Calculated properties

bare Ru(10-10), aniline adsorbed, 0.92 nm² cell, gas at 10 Pa
functional: transition-state theory on rev-vdW-DF2//r2SCAN+rVV10
remark: this method missed its lab check on desorption; its electronic state is in doubt; r2SCAN+rVV10's magnetism here may be an artefact
log10 θ<sub>eq</sub> of the intact molecule at 250 °C, neglecting reactions: 0.0

HfSiO<sub>4</sub> (I4<sub>1</sub>/amd), N incorporated on the O sublattice, charge 0, spin 1/2, about Cs symmetry, nucleus: Hf with 7 O at 2.11 to 2.31 Å and 1 N at 2.27 Å, 2.27 Å from the atom with the most spin
functional: HSE06
spin density integrated over the atom's Voronoi cell: -0.010 electrons
p-orbital spin population in the atom's PAW sphere: -0.001 electrons
d-orbital spin population in the atom's PAW sphere: -0.011 electrons